Calculated properties

beta-Si₃N₄, Y substitutional on Si (YSi), N↑ − N↓ equivalent to 1 μB at q = 0 and 0 μB at q = -1
functional: HSE06 + one-dimensional multiphonon theory
remark: from an extrapolated curve; near or past the s-wave limit, so it only shows fast capture; such values missed their lab check badly, and real capture can be far faster
direct multiphonon capture cross-section at 300 K (hole capture at charge -1): 9.3e-14 cm²
direct multiphonon capture cross-section at 150 K (hole capture at charge -1): 1.9e-13 cm²
direct multiphonon capture cross-section at 450 K (hole capture at charge -1): 5.8e-14 cm²
direct multiphonon capture coefficient at 300 K (hole capture at charge -1): 1.1e-06 cm³/s
activation energy of the capture cross-section near 300 K (hole capture at charge -1): -0.03 eV

monoclinic HfO2 in P21/c, Mo on Hf's site, net spin 1 μB at charge +1 and 2 μB at charge 0
functional: HSE06 + one-dimensional multiphonon theory
remark: other routes probably dominate; such values missed their lab check badly, and real capture can be far faster
direct multiphonon capture cross-section at 300 K (electron capture at charge +1): 2.1e-23 cm²
direct multiphonon capture cross-section at 150 K (electron capture at charge +1): 3.2e-24 cm²
direct multiphonon capture cross-section at 450 K (electron capture at charge +1): 2.5e-22 cm²
direct multiphonon capture coefficient at 300 K (electron capture at charge +1): 2e-16 cm³/s
activation energy of the capture cross-section near 300 K (electron capture at charge +1): 0.13 eV

diamond cubic Si in Fd-3m, interstitial N, net spin 0 μB at charge +1 and 1 μB at charge 0
functional: DD-r2SCAN + one-dimensional multiphonon theory with HSE06 coupling
remark: such values missed their lab check badly, and real capture can be far faster
direct multiphonon capture cross-section at 300 K (hole capture at charge 0): 9.1e-18 cm²

4H-SiC in P63mc, interstitial O, net spin 1 μB at charge -1 and 0 μB at charge -2, in a metastable form at charge -1
functional: HSE06 + one-dimensional multiphonon theory
remark: one charge is never the lowest (negative U); the carrier changes its orbital on the way; from an extrapolated curve; near or past the s-wave limit, so it only shows fast capture; such values missed their lab check badly, and real capture can be far faster
direct multiphonon capture cross-section at 300 K (hole capture at charge -2): 3.2e-13 cm²
direct multiphonon capture cross-section at 150 K (hole capture at charge -2): 5.7e-13 cm²
direct multiphonon capture cross-section at 450 K (hole capture at charge -2): 2.4e-13 cm²
direct multiphonon capture coefficient at 300 K (hole capture at charge -2): 2.9e-06 cm³/s
activation energy of the capture cross-section near 300 K (hole capture at charge -2): -0.02 eV